{"formula": "Nb2O5 (amorphous)", "case": "one H2 molecule, most favorable site in one cell, center to nearest glass atom 2.79 Å before insertion, shortest contact after insertion 2.54 Å for H–O, no thermal motion", "xc": "r²SCAN+rVV10", "remark": "a learned potential made the glass", "highest harmonic vibrational wavenumber of the guest in the rigid glass [1/cm]": 4340, "harmonic vibrational frequency of the guest's 2nd highest mode with the glass atoms frozen [1/cm]": 410, "3rd highest harmonic vibrational wavenumber of the guest in the rigid glass [1/cm]": 370, "harmonic vibrational frequency of the guest's 4th highest mode with the glass atoms frozen [1/cm]": 300, "harmonic vibrational frequency of the guest's 5th highest mode with the glass atoms frozen [1/cm]": 250, "harmonic vibrational frequency of the guest's 6th highest mode with the glass atoms frozen [1/cm]": 220}
{"formula": "ZrN", "sg": "Fm-3m", "case": "free-standing (111) slab, 1.19 nm thick,, 9-atomic-layer slab with two Zr-terminated surfaces", "xc": "PBEsol on rescaled r²SCAN geometries", "largest local magnetic moment on any atom [μ_B]": 0.30, "algebraically smallest magnetic moment on any atom (largest moment defined as positive) [μ_B]": -0.03, "summed site magnetic moments Σm_i per 9-atom cell [μ_B]": 0.58}
{"formula": "TiN", "sg": "Fm-3m", "case": "under [210] uniaxial tensile stress", "xc": "r²SCAN", "remark": "past the first instability in r2SCAN", "lowest vibrational frequency of a small supercell strained 12.5% in tension (rigid translations removed, imaginary shown as negative) [THz]": -1.91}
{"formula": "SiC", "sg": "P63mc", "case": "(10-10) surface plane, 4H polytype, 16.0 Å slab, relaxed in the 1×1 cell, cut between atomic planes 0.89 Å apart, with Si and C outermost on both sides, for the Si atom 0.06 Å below the outermost atom", "xc": "r²SCAN", "outward relaxation relative to the bulk-terminated position [angstrom]": -0.18, "displacement parallel to the surface from the ideal bulk site [angstrom]": 0.10, "partial charge from Bader analysis [e]": 2.44, "minimum Si-C distance [angstrom]": 1.716}
{"formula": "interstitial F in amorphous In-Ga-Zn-O with an In:Ga:Zn atomic ratio of 4:2:3", "case": "fluoride site at q = -1, F–In bond lengths 2.09 and 2.09 Å, Fermi level at the CBM, referenced to ½F2", "xc": "DD-PBE0", "remark": "a learned potential made the glass; not checked against measurements; one site in one model; includes a lasting rearrangement of the glass", "E_f (q = -1) [eV]": -4.40}
{"formula": "(101)-oriented alpha-cristobalite SiO2 with 4.9 Q3 Si-OH surface sites per nm²", "case": "band of the rock of CH3 bonded to C (the 2nd highest in wavenumber of 3 such; 2 modes per cell) at the reacting site after the step O-H* + Hf(NEtMe)4 → O-Hf(NEtMe)3* + HNEtMe, in-plane cell area of 1.6 nm²", "xc": "rev-vdW-DF2", "remark": "such values missed their lab check in r2SCAN+rVV10; the product may have lower forms", "intensity-weighted mean harmonic frequency [1/cm]": 868}
{"formula": "solution-phase Ge–H scission by HF (germanium model cluster GeH2(GeH3)–H, water as solvent)", "case": "with 3 extra water molecules treated explicitly, 1 mol L⁻¹ etchant, direct pathway involving no adduct", "xc": "LC-ωPBE-D3(BJ)/SMD//B3LYP-D4", "remark": "this method missed its lab check; ωB97M-V's barriers for Ge and SiGe are far above those from measured etch rates", "largest free energy barrier at 25 °C measured from the reactants or any preceding minimum [kJ mol⁻¹]": 147.2, "log10 of the Eyring rate constant per bond (s⁻¹) at 25 °C and 1 M etchant": -13.0}
{"formula": "wurtzite Al0.75Sc0.25N with Ga on 16.7% of the cation sites", "case": "(0001) film at -2% biaxial strain, one quasi-random Al28Sc12Ga8N48 cell", "xc": "r²SCAN+rVV10", "N effective coordination number": 3.8, "mean bond length around N [angstrom]": 1.923}
{"formula": "gaseous Hf(EtCp)(NMe2)", "case": "name: (dimethylamido)(ethylcyclopentadienyl)hafnium", "xc": "binary-encounter-Bethe (BEB) theory on Hartree-Fock orbitals with an ωB97M-V threshold", "remark": "not checked against measurements; Hartree-Fock's electronic state may differ from DFT's; spin-contaminated", "total electron-impact ionization cross section at the peak [Å²]": 29.6, "position of the maximum in the electron ionisation cross-section [eV]": 70}
{"formula": "melt-quenched amorphous InGaZnO4 (quench rate 270 K/ps)", "case": "Ga atom (bonded to 5 O; 3.43 Å from the defect) at an O vacancy holding two H (charge 0; as two H on metals; the missing O was bonded to 2 In and 2 Zn; nearest metals Zn at 1.8 Å, Zn at 2.0 Å, In at 2.2 Å, Ga at 3.4 Å and Ga at 3.5 Å)", "xc": "r²SCAN", "remark": "such values missed their lab check; a learned potential made the glass; includes a lasting rearrangement of the glass", "quadrupole interaction constant C_Q of the ⁷¹Ga nucleus [MHz]": 23.0, "asymmetry η_Q of the quadrupole coupling tensor": 0.68}
{"formula": "gaseous Zn(allyl)Cl", "case": "name: (allyl)chlorozinc", "xc": "PBE0-D3(BJ)//ωB97X-D3(BJ)", "remark": "not checked against measurements", "vertical IP [eV]": 8.97, "adiabatic ionisation potential (AIP) [eV]": 8.47, "adiabatic electron affinity [eV]": 0.53, "anion VDE [eV]": 1.53}
{"formula": "Sc-doped layered hexagonal AlN (29.2% of cation sites, layers held flat)", "case": "cell and ions relaxed to zero stress, single Al34Sc14N48 SQS cell", "xc": "HSE06 on r²SCAN+rVV10 geometries", "remark": "not checked against measurements", "valence band offset relative to the wurtzite phase (anion-aligned) [eV]": 1.36, "CBM relative to wurtzite CBM (aligned at the anions) [eV]": -0.48}